Calculated properties

Within DFT-HSE06, Zr2HfIn3 in P4/mmm is found to have an energy of formation of -0.36 eV/atom.